[GW (G0W0 from PBE)] cubic perovskite potassium magnesium trifluoride, under biaxial strain of -1% in the (110) plane: theoretical band gap E_g = 11.19 eV
[PBE0@PBE] GeSiO4 (space group Cc), +0.8% biaxial strain in the (001) plane: theoretical band gap E_g = 6.78 eV
[revPBE] AlGa4InN6 (space group Cm, No. 8): theoretical band gap E_g = 1.73 eV
[DFT-PBE] GaY3P4 (space group P3m1, No. 156), pressurized to 8 GPa: theoretical band gap E_g = 0.00 eV